Computed values

| compound | system | functional | remark | thermochemical onset at 0 K [eV] |
|---|---|---|---|---|
| gas-phase dissociative ionization e⁻ + Se(NH2)(NHtBu) → Se(NHtBu) + NH2⁺ + 2 e⁻ | - | CCSD(T)//ωB97X-D3(BJ) | not checked against measurements | 13.37 |
| the gas-phase ion-pair formation e⁻ + Sc(OH)(OEt)2 → Sc(OEt)2⁺ + OH⁻ + e⁻ | - | r2SCAN-D4//ωB97X-D3(BJ) | not checked against measurements | 9.15 |
| gas-phase dissociative electron attachment e⁻ + SbMe2(NiPr2) → SbMe2 + NiPr2⁻ | - | ωB97M-V//ωB97X-D3(BJ) | not checked against measurements | 1.46 |
| dissociative electron ionisation of an isolated C<sub>6</sub>F<sub>6</sub> molecule giving neutral C<sub>6</sub>F<sub>5</sub>, F⁺ and 2 outgoing electrons | parent molecule: hexafluorobenzene | CCSD(T)//ωB97X-D3(BJ) | - | 22.53 |
| the gas-phase dissociative electron attachment e⁻ + Ta(CH2SiMe3)Cl4 → Ta(CH2SiMe3)Cl3 + Cl⁻ | - | ωB97M-V//ωB97X-D3(BJ) | not checked against measurements | 0.25 |
| gas-phase dissociative electron attachment e⁻ + InH(NMe2)2 → In(NMe2)2⁻ + H | - | CCSD(T)//ωB97X-D3(BJ) | not checked against measurements | 0.92 |
| gas-phase ion-pair formation e⁻ + La(NMe2)2(OH) → La(NMe2)2⁺ + OH⁻ + e⁻ | - | r2SCAN-D4//ωB97X-D3(BJ) | not checked against measurements | 8.00 |
| gas-phase dissociative ionization e⁻ + Sn(OH)(iPr-amd) → Sn(iPr-amd) + OH⁺ + 2 e⁻ | iPr-amd: N,N'-diisopropylacetamidinato | ωB97M-V//ωB97X-D3(BJ) | not checked against measurements | 16.91 |
| gas-phase dissociative electron attachment e⁻ + PH(NEtMe)2 → P(NEtMe)2 + H⁻ | - | B2GP-PLYP-D3(BJ)//ωB97X-D3(BJ) | not checked against measurements | 2.64 |
| gas-phase ion-pair formation e⁻ + SiI(NMe2)3 → SiI(NMe2)2⁻ + NMe2⁺ (rearranged) + e⁻ | - | B2GP-PLYP-D3(BJ)//ωB97X-D3(BJ) | not checked against measurements | 7.91 |
| gas-phase dissociative electron attachment e⁻ + Pd(OH)(Me-amd) → Pd(Me-amd)⁻ (rearranged) + OH | Me-amd: N,N'-dimethylacetamidinato | PBE0-D3(BJ)//ωB97X-D3(BJ) | not checked against measurements | 1.76 |
| gas-phase ion-pair formation e⁻ + MgCp(tBu) → Mg(tBu)⁺ + Cp⁻ + e⁻ | - | PBE0-D3(BJ)//ωB97X-D3(BJ) | not checked against measurements | 7.95 |
| gas-phase dissociative ionization e⁻ + SiMe3(CH2tBu) → SiMe3⁺ + CH2tBu + 2 e⁻ | - | CCSD(T)//ωB97X-D3(BJ) | not checked against measurements | 10.05 |
| gas-phase ion-pair formation e⁻ + SnH2(NMe2) → SnH2⁻ + NMe2⁺ (rearranged) + e⁻ | - | ωB97M-V//ωB97X-D3(BJ) | not checked against measurements | 6.17 |
| gas-phase dissociative electron attachment e⁻ + SeMe(OtBu) → Se(OtBu)⁻ + CH3 | - | CCSD(T)//ωB97X-D3(BJ) | not checked against measurements | 0.68 |
| gas-phase dissociative electron attachment e⁻ + ScCl2(NHtBu) → ScCl(NHtBu)⁻ (rearranged) + Cl | - | ωB97M-V//ωB97X-D3(BJ) | not checked against measurements | 4.32 |
| the gas-phase dissociative electron attachment e⁻ + ScCl3(NMe3) → ScCl3⁻ + NMe3 | - | ωB97M-V//ωB97X-D3(BJ) | not checked against measurements | -0.08 |
| the gas-phase dissociative ionization e⁻ + HfMe(NMe2)2 → HfMe(NMe2) + NMe2⁺ (rearranged) + 2 e⁻ | - | PBE0-D3(BJ)//ωB97X-D3(BJ) | not checked against measurements; the spin-orbit correction may lower a closed shell slightly too much | 9.79 |
| gas-phase DEA channel SeH(NiPr<sub>2</sub>) + e⁻ → SeH + NiPr<sub>2</sub>⁻ | - | B2GP-PLYP-D3(BJ)//ωB97X-D3(BJ) | not checked against measurements | 1.19 |
| gas-phase ion-pair formation e⁻ + PCl2(NHtBu) → PCl2⁻ + NHtBu⁺ (rearranged) + e⁻ | - | CCSD(T)//ωB97X-D3(BJ) | not checked against measurements | 6.74 |
| the gas-phase dissociative ionization e⁻ + Cr(CO)4(N2) → Cr(CO)3(N2) + CO⁺ + 2 e⁻ | - | PBE0-D3(BJ)//ωB97X-D3(BJ) | - | 15.70 |
| gas-phase dissociative ionization e⁻ + Ru(NH2)(hfac)(CO)2 → Ru(NH2)(hfac)(CO) + CO⁺ + 2 e⁻ | hfac: hexafluoroacetylacetonato | B2GP-PLYP-D3(BJ)//ωB97X-D3(BJ) | not checked against measurements; a ground state's spin is unsure | 15.78 |
| gas-phase dissociative ionization e⁻ + CoCp(py) → Co(py)⁺ + Cp + 2 e⁻ | py: pyridine | B2GP-PLYP-D3(BJ)//ωB97X-D3(BJ) | not checked against measurements | 9.16 |
| gas-phase dissociative ionization e⁻ + TeCl(NHtBu) → TeCl + NHtBu⁺ (rearranged) + 2 e⁻ | - | B2GP-PLYP-D3(BJ)//ωB97X-D3(BJ) | not checked against measurements | 7.21 |